{"formula": "WRu5Ga4", "sg": "#123", "xc": "r2SCAN", "permittivity at 633 nm (ε1)": 6.5, "permittivity at 633 nm (ε2)": 17}
{"formula": "Ti4NbSiSb2", "sg": "#140", "xc": "r2SCAN", "permittivity at 633 nm (ε1)": -1.4, "permittivity at 633 nm (ε2)": 16}
{"formula": "YAl2Ge", "sg": "P4/mmm", "xc": "r2SCAN", "permittivity at 633 nm (ε1)": -10, "permittivity at 633 nm (ε2)": 24}
{"formula": "Ag4Au4Al", "sg": "#139", "xc": "r2SCAN", "permittivity at 633 nm (ε1)": -18, "permittivity at 633 nm (ε2)": 5.3}
{"formula": "Ru2Ir", "sg": "Cm", "xc": "r2SCAN", "permittivity at 633 nm (ε1)": 5.4, "permittivity at 633 nm (ε2)": 47}
{"formula": "NiAuAs4", "sg": "#14", "xc": "r2SCAN", "permittivity at 633 nm (ε1)": 8.8, "permittivity at 633 nm (ε2)": 33}
{"formula": "Sc4OsGa3", "sg": "#123", "xc": "r2SCAN", "permittivity at 633 nm (ε1)": 6.8, "permittivity at 633 nm (ε2)": 30}
{"formula": "Zr5Sb", "sg": "#12", "xc": "r2SCAN", "permittivity at 633 nm (ε1)": -3.0, "permittivity at 633 nm (ε2)": 21}
{"formula": "Ir4InSb12", "sg": "#204", "xc": "r2SCAN", "permittivity at 633 nm (ε1)": 26, "permittivity at 633 nm (ε2)": 17}
{"formula": "Mg8IrAu2", "sg": "#12", "xc": "r2SCAN", "permittivity at 633 nm (ε1)": -8.9, "permittivity at 633 nm (ε2)": 13}
{"formula": "Rh4SnGe3", "sg": "#6", "xc": "r2SCAN", "permittivity at 633 nm (ε1)": 6.1, "permittivity at 633 nm (ε2)": 20}
{"formula": "SrGaAl", "sg": "P-6m2", "xc": "r2SCAN", "permittivity at 633 nm (ε1)": -3.9, "permittivity at 633 nm (ε2)": 11}
{"formula": "Y3Pd4Zn7", "sg": "C2/m", "xc": "r2SCAN", "permittivity at 633 nm (ε1)": -12, "permittivity at 633 nm (ε2)": 16}
{"formula": "FeRh4Ir4", "sg": "I4/mmm", "xc": "r2SCAN", "permittivity at 633 nm (ε1)": -31, "permittivity at 633 nm (ε2)": 40}
{"formula": "CaSn5", "sg": "P6/mmm", "xc": "r2SCAN", "permittivity at 633 nm (ε1)": -29, "permittivity at 633 nm (ε2)": 26}
{"formula": "Cu2Ag3In4", "sg": "#12", "xc": "r2SCAN", "permittivity at 633 nm (ε1)": -18, "permittivity at 633 nm (ε2)": 18}
{"formula": "Sn", "sg": "P6/mmm", "xc": "r2SCAN", "permittivity at 633 nm (ε1)": -34, "permittivity at 633 nm (ε2)": 38}
{"formula": "YbCuSb", "sg": "P63/mmc", "xc": "r2SCAN", "permittivity at 633 nm (ε1)": 22, "permittivity at 633 nm (ε2)": 19}
{"formula": "NiRhSi", "sg": "#129", "xc": "r2SCAN", "permittivity at 633 nm (ε1)": 6.2, "permittivity at 633 nm (ε2)": 17}
{"formula": "V4NiGeC2", "sg": "#187", "xc": "r2SCAN", "permittivity at 633 nm (ε1)": 0.00, "permittivity at 633 nm (ε2)": 23}
{"formula": "CaMgRh", "sg": "#74", "xc": "r2SCAN", "permittivity at 633 nm (ε1)": -3.9, "permittivity at 633 nm (ε2)": 14}
{"formula": "Ti2CoRh", "sg": "#225", "xc": "r2SCAN", "permittivity at 633 nm (ε1)": 14, "permittivity at 633 nm (ε2)": 21}
{"formula": "LaIr6Ge6", "sg": "#191", "xc": "r2SCAN", "permittivity at 633 nm (ε1)": 6.1, "permittivity at 633 nm (ε2)": 18}
{"formula": "CaCu2In9", "sg": "I41/amd", "xc": "r2SCAN", "permittivity at 633 nm (ε1)": -28, "permittivity at 633 nm (ε2)": 27}
{"formula": "ScZrZn6", "sg": "#38", "xc": "r2SCAN", "permittivity at 633 nm (ε1)": -2.7, "permittivity at 633 nm (ε2)": 16}
{"formula": "Ca3PdAg2", "sg": "#123", "xc": "r2SCAN", "permittivity at 633 nm (ε1)": -11, "permittivity at 633 nm (ε2)": 7.7}
{"formula": "Sc2NiGe", "sg": "#11", "xc": "r2SCAN", "permittivity at 633 nm (ε1)": 0.34, "permittivity at 633 nm (ε2)": 19}
{"formula": "Y2MgPt4Al3", "sg": "P-4m2", "xc": "r2SCAN", "permittivity at 633 nm (ε1)": -6.7, "permittivity at 633 nm (ε2)": 12}
{"formula": "Ni2RhGe", "sg": "#123", "xc": "r2SCAN", "permittivity at 633 nm (ε1)": -3.7, "permittivity at 633 nm (ε2)": 32}
{"formula": "VCoNiZn", "sg": "#216", "xc": "r2SCAN", "permittivity at 633 nm (ε1)": 5.8, "permittivity at 633 nm (ε2)": 33}
{"formula": "BaCaZn17", "sg": "R3m", "xc": "r2SCAN", "permittivity at 633 nm (ε1)": -14, "permittivity at 633 nm (ε2)": 34}
{"formula": "BaIrIn", "sg": "#12", "xc": "r2SCAN", "permittivity at 633 nm (ε1)": 1.7, "permittivity at 633 nm (ε2)": 11}